amorphous 1:4:1 indium-gallium-zinc oxide, O atom (bonded to 2 Ga and 2 Zn; 2.93 Å from the defect) at an O vacancy (charge 0; the missing O was bonded to 1 In, 1 Ga and 2 Zn; nearest metals Zn at 1.7 Å, In at 1.7 Å, Zn at 1.8 Å, Ga at 2.4 Å and Ga at 3.6 Å); r2SCAN (remark: such values missed their lab check; a learned potential made the glass); oxygen-17 quadrupolar coupling C_Q -1.67 MHz; asymmetry parameter η of the electric field gradient tensor 0.06
In-Ga-O in the amorphous phase (In:Ga at. ratio 2:1), O atom (bonded to 2 In and 2 Ga at 1.88 to 2.21 Å), defect-free, melt-quenched sample 3; HSE06 on r²SCAN geometries (remark: such values missed their lab check; a learned potential made the glass); oxygen-17 quadrupolar coupling C_Q -2.53 MHz
amorphous 2:1:3 indium-gallium-zinc oxide, O atom (bonded to 2 In and 1 Zn; 3.44 Å from the defect) at an O vacancy (charge +2; the missing O was bonded to 1 Ga and 3 Zn; nearest metals Zn at 2.2 Å, Ga at 2.2 Å, Zn at 2.2 Å, Zn at 2.6 Å and Ga at 3.2 Å); HSE06 on r²SCAN geometries (remark: such values missed their lab check; a learned potential made the glass; includes a lasting rearrangement of the glass); oxygen-17 quadrupolar coupling C_Q 5.18 MHz
amorphous Ga-Zn oxide (Ga:Zn = 1:1), O atom (neighbours Ga at 1.83 Å (which has 4 O), Zn at 1.96 Å (4 O), Zn at 2.10 Å (5 O), Zn at 2.19 Å (3 O); 2.8 Å from the defect) at interstitial H (charge -1; as H on metal; nearest metals Zn at 1.6 Å, Zn at 1.6 Å, Ga at 2.7 Å, Ga at 3.0 Å and Ga at 3.4 Å); r2SCAN (remark: such values missed their lab check; a learned potential made the glass; usually not the lowest form at this charge; includes a lasting rearrangement of the glass); oxygen-17 quadrupolar coupling C_Q 2.47 MHz; asymmetry parameter η of the electric field gradient tensor 0.61